Compound & Symmetry & Case & experiment & Method & Result \\
\hline
B8 aluminum arsenide & - & uniaxial strain ∥ [0001]: +1% & unstrained AlAs (zincblende, F-43m): density 3.76 g/cm³ & r2SCAN & lattice parameter a 3.750 angstrom; unit cell dimension c 5.961 angstrom; mass density 4.663 g/cm³; mean distance to the closest neighbouring atom 2.628 angstrom; minimum first-shell distance around Al 2.628 angstrom; longest Al bond length in the first coordination shell 2.628 angstrom \\
orthorhombic Co$_2$PbSn$_3$ & No. 42 & at 6 GPa & - & r2SCAN & lattice parameter a 5.397 angstrom; b-axis length 8.931 angstrom; unit cell dimension c 8.841 angstrom; mass density 10.62 g/cm³; mean distance to the closest neighbouring atom 2.683 angstrom; minimum first-shell distance around Pb 2.734 angstrom \\